Task: estimate the PBEsol result for Fe2RuPt (space group #123) (at 2 GPa).
Answer: unit cell dimension a 3.063 Å, c-axis length 5.451 Å, density ρ 13.24 g/cm³, mean NN distance 2.544 Å and ⟨d⟩ from the Fe site to its 14 NNs 2.727 Å